Q: What does r2SCAN give for Ag8Mn7PoF48 (P1)?
A: The E_f is -2.13 eV atom⁻¹.

Task: estimate the r2SCAN result for YBi3O6 (R3c).
Answer: E_f -1.91 eV atom⁻¹